Computed values

When the AlBaSrZn (11$\bar{2}$0) surface (R3m, rhombohedral) (8.9 Å thick film) is calculated with LDA (remark: doubtful: it includes the strain energy of another functional's geometry), the specific surface energy is 0.63 J/m2.

When the C$_2$InSbV$_4$ (11$\bar{2}$0) surface (P$\bar{6}$m2, hexagonal) (6.1 Å thick film) is calculated with PBEsol, the specific surface energy is 2.22 J/m2.